Calculations on ordered WSe<sub>1.25</sub>S<sub>0.25</sub>Te<sub>0.5</sub> (P1) with r2SCAN+D3(BJ) yield a mean electron mass of 0.52 electron masses.

With mTASK, we obtain for CsRbScInO<sub>4</sub> (P2/m) a mean electron mass of 0.43 electron masses.

With DFT-LDA, we obtain for CsPbTlCl<sub>6</sub> (P312) a mean electron mass of 1.63 electron masses.

With DFT-LDA, we obtain for NaMg<sub>2</sub>AlS<sub>4</sub> (I-42m) a mean electron mass of 0.26 electron masses.

Calculations on CdGa2Se3Te (P1) with DFT (PBEsol) yield a mean electron mass of 0.12 electron masses.

With vdW-DF3-opt2, we obtain for Ca<sub>2</sub>BiSbO<sub>6</sub> (R3) a mean electron mass of 0.72 electron masses.

Calculations on MgCd<sub>5</sub>HfO<sub>8</sub> (Immm) with r2SCAN meta-GGA yield a mean electron mass of 0.23 electron masses.

Calculations on KNa2P (Pmmn) with DFT (PBEsol) (remark: doubtful: the gap is so narrow that the bands may be inverted) yield a mean electron mass of 0.09 electron masses.